compound & case & functional & shortest Ge-Mo distance from the solute [Å] & atoms-in-molecules (AIM) charge of the Ge solute atom [e] & Voronoi polyhedral volume of the Ge solute atom [Å3] \\
\hline
Ge at the Σ13 (510)[001] symmetric tilt grain boundary in bcc Mo & most stable site, one solute atom per 0.76 nm² & DFT-r2SCAN & 2.54 & -0.65 & 15.7 \\